DFT results

With HISS, we obtain for F4 Ir1(100) surface in Fdd2, no. 43 (film thickness 9.4 Å) a conduction band minimum below the vacuum level of 6.41 eV.